Compound	Space group	Case	Method	D(E) averaged from about 0.2 eV below to about 0.2 eV above E_F [states/eV per atom]
Ni3Sn2Bi2	Cm, #8	at 9 GPa	LDA	0.395